Calculated properties

- orthorhombic PbH3Br (Cmc21), at p = 7.5 GPa: HSE06+D3 electron band mass 0.26 mₑ
- C6H4ClNO2 (P-1): rVV10 electron band mass 1.50 mₑ
- tetragonal Cs2SiCl5Br (I4mm): r2SCAN meta-GGA electron band mass 0.64 mₑ
- trigonal BaSrSc4O8 (P-31m): WC electron band mass 0.45 mₑ
- monoclinic C10H8BrSb3O2 (P21/m): DFT-LDA (remark: doubtful) electron band mass 1.81 mₑ
- monoclinic CsK2TlCl4 (P2/m), (010) biaxial strain, ε = +1.5%: DFT-LDA electron band mass 0.63 mₑ
- Be2GeSiAs4 (I-4): DFT (PBEsol) electron band mass 0.30 mₑ
- monoclinic NaZrPO5 (C2/c), (001) biaxial strain, ε = +1.2%: r2SCAN meta-GGA electron band mass 1.50 mₑ
- tetragonal ZrTiPt2Si2 (P-4m2): N12 electron band mass 0.52 mₑ
- trigonal CaSnCl6 (P312): r2SCAN meta-GGA (remark: doubtful) electron band mass 0.67 mₑ
- rhombohedral KNaSr2Cl6 (R3): r2SCAN meta-GGA electron band mass 0.45 mₑ
- rhombohedral MgCN2 (magnesium cyanamide) (R-3m), (11-20) plane strained biaxially by -1.5%, remaining dimensions unchanged: DFT (PBEsol) (remark: doubtful) electron band mass 0.96 mₑ